First-principles data

Within r²SCAN, VW$_{3}$Co$_{4}$Ge$_{4}$ [Pm] is found to have a formation enthalpy of 0.00 eV per atom.
Within r²SCAN, NbTa$_{4}$Mo$_{4}$ [Imm2] is found to have a formation enthalpy of -0.16 eV per atom.
W$_{2}$Se$_{3}$Te [Pm] was studied in DFT-LDA (remark: doubtful: it includes the strain energy of another functional's geometry), where its formation enthalpy equals -0.34 eV per atom.
Within GGA-PBEsol, Mn4AuC2As [P-6m2] is found to have a formation enthalpy of -0.10 eV per atom.
Within r²SCAN, Ag2TeS2Se [Cmc21] is found to have a formation enthalpy of -0.06 eV per atom.
Within r2SCAN+SOC, Y$_{2}$Sc$_{4}$AsS$_{5}$ [P1] is found to have a formation enthalpy of -2.10 eV per atom.
Within HSE, YScCu$_{2}$ [P4/mmm] (remark: doubtful: it includes the strain energy of another functional's geometry) is found to have a formation enthalpy of -0.25 eV per atom.
Within SevenNet-l3i5 (machine-learned potential), Mo$_{3}$Al$_{2}$C [P4$_{1}$32] is found to have a formation enthalpy of -0.23 eV per atom.
Cd$_{2}$ZnO$_{3}$ [Imm2] was studied in MACE-MPA-0 (machine-learned potential), where its formation enthalpy equals -1.27 eV per atom.
Within SevenNet-l3i5 (machine-learned potential), CeIr$_{2}$Ge$_{2}$ [P4/nmm] is found to have a formation enthalpy of -0.78 eV per atom.
Within GGA-PBEsol, Ti$_{2}$Ni$_{3}$Si$_{4}$ [P-3m1] is found to have a formation enthalpy of -0.46 eV per atom.
CsScCdCl$_{6}$ [P312] was studied in GGA-PBEsol, where its formation enthalpy equals -1.85 eV per atom.
RbYTlInI$_{6}$ [R3] was studied in HSE, where its formation enthalpy equals -1.30 eV per atom.
BiSbSTe$_{2}$ [Cm] was studied in DFT-LDA (remark: doubtful: it includes the strain energy of another functional's geometry), where its formation enthalpy equals -0.19 eV per atom.
Within TM, HgIn$_{4}$As$_{4}$Se [R3m] (remark: doubtful: it includes the strain energy of another functional's geometry) is found to have a formation enthalpy of -0.17 eV per atom.
TaNbMo2As8 [Pm] was studied in rSCAN (remark: doubtful: it includes the strain energy of another functional's geometry), where its formation enthalpy equals -0.42 eV per atom.
argentic fluoride [I4/mcm] was studied in r2SCAN-L (remark: doubtful: it includes the strain energy of another functional's geometry), where its formation enthalpy equals -1.28 eV per atom. Experiment gives AgF2 (Pbca) a formation enthalpy of -354 kJ/mol (298.15 K).
SrMgAuAg [R3m] was studied in GGA-PBEsol, where its formation enthalpy equals -0.46 eV per atom.
Within r2SCAN+SOC, HfNb$_{2}$WN$_{4}$ [P-6m2] (remark: doubtful: it includes the strain energy of another functional's geometry) is found to have a formation enthalpy of -1.08 eV per atom.
Ga$_{4}$Ge$_{2}$SeS [I-4] was studied in GGA-PBEsol, where its formation enthalpy equals -0.29 eV per atom.
MnCo2NiPt4 [Fmm2] was studied in GGA-PBEsol, where its formation enthalpy equals -0.13 eV per atom.
Hg$_{2}$SeS [P2$_{1}$/m] was studied in r2SCAN+D3(BJ) (remark: doubtful), where its formation enthalpy equals -0.22 eV per atom.
Within WC, Al$_{2}$BAs$_{3}$ [Imm2] (remark: doubtful: it includes the strain energy of another functional's geometry) is found to have a formation enthalpy of -0.18 eV per atom.
CaMg$_{5}$P$_{4}$ [P-3m1] was studied in HSE, where its formation enthalpy equals -0.91 eV per atom.
Within AM05, BaCu$_{2}$Se$_{2}$ [Pnma] (remark: doubtful: it includes the strain energy of another functional's geometry) is found to have a formation enthalpy of -0.89 eV per atom.
Within BEEF-vdW, Sr$_{4}$Pd$_{8}$BiSb$_{3}$ [Fmm2] (remark: doubtful: it includes the strain energy of another functional's geometry) is found to have a formation enthalpy of -0.70 eV per atom.
RuIn$_{3}$ [P4$_{2}$/mnm] was studied in r2SCAN+D3(BJ)+SOC (remark: doubtful: it includes the strain energy of another functional's geometry), where its formation enthalpy equals -0.24 eV per atom.
Within MS-B86bl, cadmium orthosilicate [Fddd] (remark: doubtful: it includes the strain energy of another functional's geometry) is found to have a formation enthalpy of -1.70 eV per atom.
ZnCdGe$_{2}$P$_{2}$As$_{2}$ [C2] was studied in AM05 (remark: doubtful: it includes the strain energy of another functional's geometry), where its formation enthalpy equals -0.11 eV per atom.
Sc$_{4}$TiN$_{4}$ [I4/m] was studied in GGA-PBEsol, where its formation enthalpy equals -1.83 eV per atom.
Within WC, SrCaHgAs$_{2}$ [Cmc2$_{1}$] (remark: doubtful: it includes the strain energy of another functional's geometry) is found to have a formation enthalpy of -0.94 eV per atom.
Within HSE, RuAgO4 [P-1] (remark: doubtful: it includes the strain energy of another functional's geometry) is found to have a formation enthalpy of -0.34 eV per atom.